Task: estimate the r²SCAN+U result for βII-lithium manganese orthosilicate (010) (terminated by Li₂O₂ over MnSiO, from the bulk band edges).
Answer: electron affinity (EA) 1.38 eV

Task: estimate the HSE06 result for monoclinic HfTeO₅ (110) in C2/c, No. 15 (terminated by O over O, O and Hf, from the bulk band edges).
Answer: electron affinity (EA) 4.74 eV

Q: What does r²SCAN give for monoclinic ZrGe₂O₆ (110) in C2/c, No. 15 (terminated by GeO₂ over O, from the bulk band edges)?
A: The ionization potential (IP) is 8.30 eV.

Task: estimate the r²SCAN result for Mg on Si's site next to P on Si's site in 4H-SiC in P63mc.
Answer: (+1/0) CTL above the VBM 0.06 eV and (0/-1) CTL above the VBM 0.51 eV

Task: estimate the r²SCAN result for perrierite-type Sr₄Ti₅Si₄O₂₂ (201̄) in C2/m, No. 12 (terminated by half a plane of O over Sr and O, from the bulk band edges).
Answer: ionization potential (IP) 5.51 eV

Task: estimate the r²SCAN with HSE06 band edges result for hydrogen at an interstitial site in luzonite-type In₀.₂₅Ga₀.₇₅P (at the chemical potential limit most favorable to the defect).
Answer: formation energy at the VBM for charge state +1 1.05 eV and formation energy at the VBM for charge state -1 3.65 eV

Q: What does r²SCAN give for a substitutionally disordered alloy of AlN₀.₉₆₇Sb₀.₀₃₃ in P6₃mc, No. 186?
A: The V/N is 10.8 Å3/atom.

Q: What does r²SCAN give for a (0001) slab of rhombohedral CaHf₄S₈ (calcium hafnium sulfide) in R3̄m, No. 166 (terminated by Ca over 4 S)?
A: The work function Φ is 0.95 eV.

Q: What does r²SCAN with HSE06 band edges give for Mg on Ca's site in CaMg3SiN4 in I41/a (in the growth that favours it most)?
A: The formation energy with the Fermi level at midgap is 0.88 eV.

Task: estimate the r²SCAN result for the (001) surface of Ga2VO4 in Imma (ending in Ga2O4 over Ga).
Answer: work function Φ 4.02 eV

Task: estimate the r²SCAN with HSE06 band edges result for aluminum-site magnesium in tetragonal AgCd₂AlS₄ (silver cadmium aluminum sulfide) in I4̄2m, No. 121 (at the chemical potential limit most favorable to the defect) (remark: further charges may be stable).
Answer: formation energy at the VBM for charge state +1 1.58 eV, formation energy at the VBM for charge state 0 1.24 eV and formation energy at the VBM for charge state -1 1.81 eV

Q: What does r²SCAN give for the (100) surface of Zr2Co6B in Fm-3m (ending in Co over 2 Zr)?
A: The work function Φ is 4.15 eV.